Calculated properties

According to PBEsol, Al_Cu in a sheet of Cu2CrSe4 (1/8 substitution) has a cell spin magnetic moment of 2 Bohr magnetons and a maximum local spin moment of 1.084 Bohr magnetons.